First-principles data

r²SCAN run on HfC (Fm-3m), under [110] uniaxial tensile stress (remark: past the first instability in r2SCAN) finished: stored elastic energy at 32.5% elongation = 1042.0 meV atom⁻¹, stored elastic energy at 35% elongation = 1147.2 meV atom⁻¹
r²SCAN run on AlN (P63mc), ordered alloy with C on 1 of 8 N sites, wurtzite structure, neutral Al8N7C cell of symmetry Cm, in tension along [0001], other stresses relaxed (remark: the structure may change to another form before the highest stress; the cell distorts with no load, and only one orientation of that was followed) finished: stored elastic energy at 18.4% elongation = 284.6 meV atom⁻¹